DFT results

r2SCAN+rVV10, against HSE06's band edges gives silicon at the phosphorus position in In2GaAlP4 [Pc, #7] an acceptor energy level EA measured from the top of the valence band of 0.18 eV, a trap depth of the deepest defect level, relative to the nearest band edge of 0.18 eV, an acceptor PL peak energy of 2.03 eV and a defect capture barrier Eb (classical) of 10.51 eV.

r2SCAN+U+rVV10 gives PbTi2Si2O(PO4)6 [R-3, #148] a crystallographic density Dx of 3.07 g/cm³ and a signed distance to the hull of all other phases (positive above) of 32 meV per atom.